* Se-substitutional Fe in freestanding ML 2H-MoSe₂: r2SCAN+rVV10 equilibrium charge state at midgap 0.00 e
* splitting of the silicon model compound Si(OH)₃-SiH₃ at the Si-Si bond by the F⁻ anion in water, 3 added explicit waters, c(etchant) = 1 mol/L, along the associative path: ωB97M-V/SMD//B3LYP-D4 (remark: this method missed its lab check) ΔGPC relative to isolated reactants (T = 25 °C) -87.1 kJ mol⁻¹
* protolytic elimination of HCl from MoO₂Cl₂ + H₂O₂ to form MoO₂(OOH)Cl in the gas phase: ωB97M-V//ωB97X-D3(BJ) (remark: this method missed its lab check on activation energies) enthalpy of the singlet transition state relative to the separated reactants at 298 K 41.0 kJ mol⁻¹
* amorphous In-Ga-Zn oxide (In:Ga:Zn = 4:2:3), O atom (neighbours In at 2.05 Å (which has 5 O), In at 2.10 Å (5 O), In at 2.11 Å (6 O)), defect-free, quenched sample 2: r2SCAN ΔSCF (remark: not checked against measurements; a learned potential made the glass) EB(O 1s) − ⟨EB(O 1s, defect-free film)⟩ -0.36 eV
* gas-phase dissociative ionization e⁻ + YEtCl2 → YEtCl⁺ (rearranged) + Cl + 2 e⁻: ωB97M-V//ωB97X-D3(BJ) (remark: not checked against measurements) Eth (thermochemical, 0 K) 11.26 eV
* a single Ir adatom on two layers of pseudomorphic Cu on Ir(111): r2SCAN+rVV10 (remark: this method missed its lab check on metal adatoms; the program warned about an electronic state; the added element's arrangement is assumed; one such structure, met by chance) adsorption energy from the isolated gas-phase atom, surface-incorporated or rearranged configuration -6.278 eV
* bare Mo(110) surface, C atom (bonded to 2 H, C and S) of intact adsorbed HexSH, coverage = 0.89/nm2: r2SCAN on r2SCAN+rVV10 geometries (remark: at best metastable, as a reacted form is lower) net Bader charge of the carbon atom in the ground state -0.12 e, q_Bader(C) with the core hole (hole charge included) -1.07 e, ΔN_Bader of the adsorbate (core-hole state minus ground state, overestimates charge transfer) 0.73
* C₆H₆ adsorbed on Ru(101̄5), surface cell area 1.69 nm²: rev-vdW-DF2 (remark: not checked against measurements; a forced packing, past saturation) mean adsorption energy per adsorbate at 3.0 per nm² (negative values mean binding) -1.67 eV